Computed values

Calculations on the Σ5 (310)[001] symmetric tilt coincidence-site-lattice boundary in CsCl-type NiAl with Zr occupying the Ni site (most favorable segregation site, 1 solute per 0.78 nm²) with r2SCAN yield a shortest Zr-Ni distance from the solute of 2.66 Å, a shortest Zr-Al distance from the solute of 2.70 Å and a Voronoi volume of the Zr solute of 15.7 Å³.